Computed values

Q: What does DFT (LDA) give for a two-dimensional crystal of CdI2-type silicon disulfide (1-layer)?
A: The CBM effective mass is 0.26 m₀.